Calculations on B_Ta in a-Ta4N (mean over sites) with r²SCAN (remark: not checked against measurements; a learned potential made the glass; sites were chosen for an easy hop of the host's atom) yield a hopping barrier to a neighbouring vacant Ta site of 1.11 eV.